{"compound": "subsurface Cl interstitial in Ru(101̄1)", "system": "1.5 Cl atoms/nm², lowest-energy site 2.15–4.3 Å below the surface", "method": "rev-vdW-DF2", "remark": "metastable, as a structure with a displaced host atom lies over 1 eV lower", "height of Cl relative to the top atomic plane of the clean surface [Å]": -3.05, "closest chlorine–ruthenium contact distance [Å]": 2.17, "Bader charge on Cl [e]": -0.56}